First-principles data

Crystal & System & Theory & Total magnetization of the cell [μB] & Largest single-site spin moment (m$_{max}$) [μB] \\
\hline
tetragonal perovskite PbVO$_{3}$ & substitutional N on the O site (1-fold site), sublattice concentration 1/18 & r²SCAN & 1 & 0.959 \\